Computed values

1. S2 Sn1 Zn1 in P6̄m2, No. 187, at 1 GPa: LDA (remark: doubtful: the gap is so narrow that the bands may be inverted) electron effective mass m* 0.48 mₑ
2. F2 P2 Pt1 Zr1 in Pm, No. 6: PBE+D3(BJ) heat of formation -1.55 eV atom⁻¹
3. Ba2 O6 Sn1 Zr1 in Fm3̄m, No. 225, +2.4% shear strain between [001] and [110]: PBEsol (remark: doubtful) hole effective mass (harmonic mean over directions) 1.180 mₑ
4. Al4 As5 Ga3 P2 in Cm, No. 8: PBEsol (remark: doubtful) electron effective mass m* 0.34 mₑ